Task: estimate the PBEsol on r2SCAN geometries result for V on Cu's site in amorphous Cu50Ta50 (mean over sites) (remark: the same calculation in r2SCAN missed its lab check; a learned potential made the glass; only 1 site gave a value; sites were chosen for an easy hop of the host's atom).
Answer: vacancy-hop activation energy relative to Cu self-diffusion (migration barrier difference minus binding energy) 0.04 eV